Computed values

According to PET-OMAD-S (machine-learned potential), the (100) surface of Rh2InP in Pmmn (7.1 Å film) has a surface energy of 1.5 J/m2.

At the DFT-HSE06 level, a (110) slab of ZrPtIn in F-43m (9.0 Å film) (remark: doubtful: it includes the strain energy of another functional's geometry) shows a surface energy of 1.4 J/m2.

According to DFT-PBEsol, the (010) surface of Ca2Cu2Sn in C2/c (11.2 Å film) has a surface energy of 0.9 J/m2.

At the DFT-HSE06 level, a (110) slab of TaMo in Pmmm (11.7 Å film) (remark: doubtful: it includes the strain energy of another functional's geometry) shows a surface energy of 3.2 J/m2.

According to DFT-PBEsol, a (100) slab of AgBGeO4 in I-4 (9.7 Å film) has a surface energy of 1.2 J/m2.

According to HISS, a (110) slab of Rb2Ni3S4 in Fmmm (7.5 Å film) (remark: doubtful: it includes the strain energy of another functional's geometry) has a surface energy of 0.9 J/m2.

At the DFT-HSE06 level, the (001) surface of YIrSn in Pnma (8.0 Å film) (remark: doubtful: it includes the strain energy of another functional's geometry) shows a surface energy of 1.5 J/m2.

At the vdW-DF3-opt1 level, a (11-20) slab of CaZnGe in P6_3/mmc (4.2 Å film) (remark: doubtful: it includes the strain energy of another functional's geometry) shows a surface energy of 1.1 J/m2.

At the MS-B86bl level, a (110) slab of MgAgSn in F-43m (4.6 Å film) (remark: doubtful: it includes the strain energy of another functional's geometry) shows a surface energy of 0.7 J/m2.

At the WC level, the (11-20) surface of CuBiS2 in R-3m (10.4 Å film) (remark: doubtful: it includes the strain energy of another functional's geometry) shows a surface energy of 0.3 J/m2.

At the DFT-PBEsol level, a (100) slab of Ba2PtPd in P2_1/m (17.1 Å film) shows a surface energy of 0.6 J/m2.

According to WC, a (110) slab of LaYRuCu in F-43m (12.2 Å film) (remark: doubtful: it includes the strain energy of another functional's geometry) has a surface energy of 1.2 J/m2.

At the r²SCAN+SOC level, a (100) slab of BaAu3Ge in I4mm (4.7 Å film) (remark: doubtful: it includes the strain energy of another functional's geometry) shows a surface energy of 0.7 J/m2.

At the PBEsol+SOC level, the (100) surface of BaCo2Ge2 in I4/mmm (4.0 Å film) (remark: doubtful) shows a surface energy of 1.3 J/m2.

According to DFT-r2SCAN, the (100) surface of YNiGe3 in Cmmm (8.1 Å film) has a surface energy of 1.2 J/m2.

According to DFT-HSE06, the (001) surface of CaRhBi in Pnma (15.9 Å film) (remark: doubtful: it includes the strain energy of another functional's geometry) has a surface energy of 1.0 J/m2.

According to DFT-PBEsol, a (100) slab of HgS in Pmmn (6.3 Å film) has a surface energy of 0.2 J/m2.

According to r²SCAN+SOC, a (001) slab of ZrPtGa2 in Pnma (14.8 Å film) (remark: doubtful: it includes the strain energy of another functional's geometry) has a surface energy of 1.9 J/m2.

At the DFT-PBEsol level, a (010) slab of BiTeS in C2/m (6.4 Å film) shows a surface energy of 0.5 J/m2.

According to SevenNet-0+D3(BJ) (machine-learned potential), a (11-20) slab of Ga2Al2NP3 in R3m (9.2 Å film) has a surface energy of 0.7 J/m2.

According to MACE-MPA-0 (machine-learned potential), the (100) surface of InAu2Sb in Pmmn (6.6 Å film) has a surface energy of 0.5 J/m2.

According to PET-OMat-S (machine-learned potential), a (110) slab of TaCuZn2 in P4mm (5.9 Å film) has a surface energy of 1.6 J/m2.

According to HSE12, a (0001) slab of Ru4Rh3 in P6_3/m (4.3 Å film) (remark: doubtful: it includes the strain energy of another functional's geometry) has a surface energy of 2.6 J/m2.

According to r²SCAN+SOC, a (11-20) slab of Ti2Mo3 in R-3m (13.2 Å film) has a surface energy of 2.5 J/m2.